Computed values

r2SCAN run on IrEuKH₆ [F-43m, #216] finished: rms displacement along one axis at 298 K (K) = 0.109 Å, rms displacement along one axis at 298 K (Eu) = 0.101 Å, rms displacement along one axis at 298 K (Ir) = 0.088 Å, rms displacement along one axis at 298 K (H) = 0.165 Å
r2SCAN run on LaV3O9 [P21/m] finished: rms displacement along one axis at 298 K (La) = 0.096 Å, rms displacement along one axis at 298 K (V) = 0.083 Å, rms displacement along one axis at 298 K (O) = 0.112 Å
r²SCAN+U run on MoTi₂Ba₃O₉ [C2/m, #12] finished: rms displacement along one axis at 298 K (Ba) = 0.071 Å, rms displacement along one axis at 298 K (Ti) = 0.070 Å, rms displacement along one axis at 298 K (Mo) = 0.052 Å, rms displacement along one axis at 298 K (O) = 0.077 Å
r2SCAN run on IrAlF₆ [R-3, #148] finished: rms displacement along one axis at 298 K (Al) = 0.071 Å, rms displacement along one axis at 298 K (Ir) = 0.064 Å, rms displacement along one axis at 298 K (F) = 0.094 Å
r²SCAN+U+rVV10 run on FeI₂ [C2/m, #12] finished: rms displacement along one axis at 298 K (Fe) = 0.144 Å, rms displacement along one axis at 298 K (I) = 0.136 Å
r²SCAN+rVV10 run on InS [R-3m, #166] finished: rms displacement along one axis at 298 K (In) = 0.118 Å, rms displacement along one axis at 298 K (S) = 0.115 Å
r2SCAN run on TlMoO₆P [Fddd, #70] finished: rms displacement along one axis at 298 K (Tl) = 0.175 Å, rms displacement along one axis at 298 K (Mo) = 0.090 Å, rms displacement along one axis at 298 K (P) = 0.083 Å, rms displacement along one axis at 298 K (O) = 0.126 Å
r2SCAN run on Cu₂LuSi₂ [I4/mmm, #139] finished: rms displacement along one axis at 298 K (Lu) = 0.073 Å, rms displacement along one axis at 298 K (Cu) = 0.081 Å, rms displacement along one axis at 298 K (Si) = 0.072 Å
r2SCAN run on Hf2N2S [P-3m1] finished: rms displacement along one axis at 298 K (Hf) = 0.056 Å, rms displacement along one axis at 298 K (N) = 0.066 Å, rms displacement along one axis at 298 K (S) = 0.075 Å
r²SCAN+U run on Ba₂MnO₆H₆ [P2₁/c, #14] finished: rms displacement along one axis at 298 K (Ba) = 0.108 Å, rms displacement along one axis at 298 K (Mn) = 0.106 Å, rms displacement along one axis at 298 K (O) = 0.125 Å, rms displacement along one axis at 298 K (H) = 0.178 Å
r2SCAN run on V₃B₂ [P4/mbm, #127] finished: rms displacement along one axis at 298 K (V) = 0.047 Å, rms displacement along one axis at 298 K (B) = 0.060 Å
r2SCAN run on double perovskite Ca₃TeO₆ finished: rms displacement along one axis at 298 K (Ca) = 0.082 Å, rms displacement along one axis at 298 K (Te) = 0.055 Å, rms displacement along one axis at 298 K (O) = 0.090 Å
r2SCAN run on C15 Co₂Hf [Fd-3m, #227] finished: rms displacement along one axis at 298 K (Hf) = 0.076 Å, rms displacement along one axis at 298 K (Co) = 0.065 Å
r2SCAN run on half-Heusler PtHoSb finished: rms displacement along one axis at 298 K (Ho) = 0.070 Å, rms displacement along one axis at 298 K (Pt) = 0.079 Å, rms displacement along one axis at 298 K (Sb) = 0.070 Å
r2SCAN run on baddeleyite-type NbON finished: rms displacement along one axis at 298 K (Nb) = 0.049 Å, rms displacement along one axis at 298 K (O) = 0.070 Å, rms displacement along one axis at 298 K (N) = 0.061 Å
r²SCAN+U run on NiTeO₄ [Imma, #74] finished: rms displacement along one axis at 298 K (Ni) = 0.076 Å, rms displacement along one axis at 298 K (Te) = 0.066 Å, rms displacement along one axis at 298 K (O) = 0.081 Å